Computed values

CsLiSnN2 (P-4m2), (001) plane strained biaxially by +1% by r2SCAN (remark: doubtful) → hole mass (harmonic mean over directions) 1.574 m_e
Sc2InN3 (C2/m), (001) plane strained biaxially by -2.4% by LDA → hole mass (harmonic mean over directions) 0.445 m_e, mean in-plane stress, positive in tension -11.80 GPa
MgCd2HgTe4 (Pm) by LDA → hole mass (harmonic mean over directions) 0.133 m_e
silicon dioxide (SiO2) (P6422), -2.4% biaxial strain in (0001), no Poisson relaxation by r2SCAN (remark: doubtful) → hole mass (harmonic mean over directions) 2.255 m_e
La2Ag2Ge3O10 (I4/mmm) by LDA (remark: doubtful) → hole mass (harmonic mean over directions) 1.616 m_e
Mg3Zn4O7 (R3m), +1% biaxial strain in the (11-20) plane by PBE → hole mass (harmonic mean over directions) 0.745 m_e, energy relative to the unstrained cell 1.538 meV/atom, mean in-plane stress, positive in tension 2.163 GPa
NaLiTaNbO6 (R3) by optB86b-vdW → hole mass (harmonic mean over directions) 2.295 m_e
ordered Mg0.75Cd0.25S (P-43m), (111) plane strained biaxially by -3% by GLLB-SC → hole mass (harmonic mean over directions) 0.700 m_e
BaSr2Hf3O9 (P4/mmm) by PBEsol (remark: doubtful) → hole mass (harmonic mean over directions) 1.246 m_e
ordered Mg0.5Zn0.5Se (P3m1), uniaxial [11-20] strain of +1.5% by RPBE+D3 → hole mass (harmonic mean over directions) 0.377 m_e
14H-SiC (P3m1), +3% biaxial strain in the (10-10) plane by GFN1-xTB (tight binding) → hole mass (harmonic mean over directions) 1.031 m_e, energy relative to the unstrained cell 27.36 meV/atom, mean in-plane stress, positive in tension 12.45 GPa [experiment: unstrained SiC (α, hexagonal, P63mc): hole mass = 1 m_e]
PbAl2ZrO6 (P4/mmm) by TPSS (remark: doubtful) → hole mass (harmonic mean over directions) 0.459 m_e